Cd3HgSe2Te2 (space group P3m1); DFT-r2SCAN; wavenumber of the lowest-lying optical phonon at the Brillouin zone centre (negative if imaginary): 18.98 cm-1; directionally averaged lattice thermal conductivity κL at 300 K: 1.429 W/m-K; lattice contribution to the thermal conductivity normal to the c axis at 300 K: 1.541 W/m-K; lattice thermal conductivity κL along c at 300 K: 1.204 W/m-K; orientation-averaged phonon thermal conductivity at 300 K for isotopically pure material: 1.439 W/m-K
Mo2V (space group C2/m, monoclinic); r2SCAN+rVV10; formation energy per atom: -0.13 eV per atom